First-principles data

Calculations on SiC(110) [F$\bar{4}$3m] with a monoclinic CoGe(100) overlayer with r²SCAN+rVV10 (remark: this method failed a lab check: work of separation) yield a work of separation of 2.84 J/m².

Calculations on cubic Cs2PtCl6(111) covered by trigonal Tm2O2S(0001) with r²SCAN+rVV10 yield a work of separation of 0.391 J/m², a shortest distance across of 3.20 Å and an interface dipole of 0.825 eV.